First-principles data

compound  case  functional  remark  reaction energy of ligand uptake [eV]
bare monoclinic ZrO2(-111)  reaction Zr(OCH3)3* + CH3OH(g) → Zr(OCH3)4* + H* (on O) at a top Zr atom (originally bonded to 6 O), 1.33 nm² cell  rev-vdW-DF2//r²SCAN+rVV10  not checked against measurements; a state may be metastable  -0.73